First-principles data

When AlY$_{2}$Cu$_{3}$O$_{6}$ [C2/m, #12] is calculated with DFT-PBEsol, the direction-averaged optical dielectric constant is 5.394 and the orientationally averaged refractive index in the long-wavelength limit is 2.322.
We ran DFT (LDA) on CsRbSiH6 [F-43m] and found that its direction-averaged optical dielectric constant is 3.439, its orientationally averaged refractive index in the long-wavelength limit is 1.855 and its birefringence (n$_{e}$ − n$_{o}$) is 0.000.